Computed values

Compound  Symmetry  System  Functional  Remark  Result
LiCrSSe  R3m  neutral Li interstitial, 28-atom cell  RPBE  -  total magnetization of the cell 22 μB; highest spin moment of any atom 3.093 μB
Heusler TiFe2Sn  -  (110) face, film 10.5 angstroms in thickness  PBEsol  doubtful  mean nearest-neighbor separation 2.482 Å; distance between the top and bottom atomic planes of the slab 8.965 Å; min. internuclear distance 2.380 Å
FeCo2  P-3m1  (0001) face, film 6.2 angstroms in thickness  PBE  -  mean nearest-neighbor separation 2.491 Å; distance between the top and bottom atomic planes of the slab 4.048 Å; min. internuclear distance 2.491 Å
MnAlGe (manganese aluminum germanide)  -  (001)-oriented slab, slab thickness of about 12 Å  PBEsol  -  a-axis lattice constant 3.860 Å; mean nearest-neighbor separation 2.556 Å; thickness t measured between outermost atomic centres 9.473 Å